{"compound": "tetragonal CaCo2SiGa", "space_group": "No. 107", "method": "HSE06", "electronic DOS in a window of about ±0.2 eV centered on the Fermi energy [states/eV per atom]": 0.300}
{"compound": "FrRbAg2Te2", "space_group": "P-3m1", "method": "GGA-PBEsol", "lowest zone-centre optic mode frequency (negative when imaginary) [cm^-1]": 34.80}
{"compound": "HfTaNbC2", "space_group": "C2", "method": "r²SCAN", "ρ_calc [g cm⁻³]": 11.48, "mean nearest-neighbour (NN) spacing [Å]": 2.201, "average distance from Nb to its 4 nearest neighbors [Å]": 2.185, "average distance from Ta to its 4 nearest neighbors [Å]": 2.179}
{"compound": "tetragonal silver gallium tin sulfide AgGaSnS4", "space_group": "No. 82", "method": "r²SCAN", "unit-cell parameter a [Å]": 5.775, "c-axis lattice parameter [Å]": 10.19, "ρ_calc [g cm⁻³]": 4.148, "mean nearest-neighbour (NN) spacing [Å]": 2.343}